With DFT (PBEsol), we obtain for rhombohedral ordered Si2.5Ge0.5N4 (#166) an energy of mixing ΔE_mix (reference states: Si3N4 and Ge3N4, both in space group Fd-3m) of 36.70 meV atom⁻¹.